Simulation summary

compound  space group  case  method  remark  surface formation energy [J m-2]
rocksalt CaSe(001)  -  8.8 Å film  LDA  doubtful: it includes the strain energy of another functional's geometry  0.55
L10 FeNi(110)  -  14.0 Å film  WC  doubtful: it includes the strain energy of another functional's geometry  2.76
CdPb₄Te₅(110)  I4/m  14.2 Å film  PBEsol  -  0.32
ordered In₀.₅Ga₀.₅N(112̄0)  P3m1  5.0 Å film  PET-OMat-S+D3(BJ) (machine-learned potential)  -  1.64
GeSiC  P3m1  (11-20) surface, 9.9 Å film  PET-OMat-S (machine-learned potential)  -  0.83
hexagonal Mn3Ga  P63/mmc  (0001) surface, 4.2 Å film  PBE  doubtful: the cells may be in different spin or electronic states, so their differences needn't come from the stated change  1.86
NTi(110)  -  8.9 Å film  r2SCAN  doubtful: it includes the strain energy of another functional's geometry  2.91
MnNb₂(0001)  P3̄m1  11.4 Å film  PBEsol  doubtful: it includes the strain energy of another functional's geometry  2.69
KMo₃Te₃(0001)  P6₃/m  4.6 Å film  PBEsol  -  0.90
LiTaZr(101̄0)  P6₃/mmc  16.5 Å film  optB88-vdW  doubtful: it includes the strain energy of another functional's geometry  1.47
TiSi  Cmmm  (010) surface, 8.4 Å film  PBEsol  doubtful: it includes the strain energy of another functional's geometry  1.50
LaSi2TaO8  I-4m2  (100) surface, 3.4 Å film  PW91  doubtful: it includes the strain energy of another functional's geometry  0.87